First-principles data

Calculations on Ga2Au6CaBa (P4mm) (periodic 1/1 multilayer) with DFT (r2SCAN) yield an E_f of -0.58 eV per atom.